Computed values

r2SCAN+rVV10 predicts that a surface Si atom (bonded to 3 Co and Si, and to N of the adsorbate; 0.1 Å above the adsorbate-free surface's top heavy atom) beside intact adsorbed Al(NMe2)3 on clean Si-Co-Si trilayer-terminated CoSi2(111) (coverage = 0.91/nm2) has a d_min(Si–Co) of 2.29 angstrom, a max. Si-Co bond distance of 2.30 angstrom, a bond distance R(Si–Si) of 2.58 angstrom and a surface–adsorbate Si–N bond length of 1.92 angstrom.